Computed values

With vdW-DF-C09, we obtain for FeRh₂Pt [I-4m2] a calculated band gap of 0.0 eV.
Calculations on CsMg₂Hg₂As₃ [Pmmm] with HSE06 yield a calculated band gap of 0.6 eV.
With vdW-DF3-opt1, we obtain for a neutral In vacancy (site 6 of 6) in In6GaAs5Sb2 [Cm] (42-atom cell, from the pure elements) (remark: doubtful: it includes the strain energy of another functional's geometry) a formation energy of 0.9 eV.
Calculations on the (101) surface of Cr8Rh [I4/mmm] (8.1 Å film) with r²SCAN+rVV10 yield a density of states within about 0.2 eV of the Fermi level of 1.020 states/eV per atom.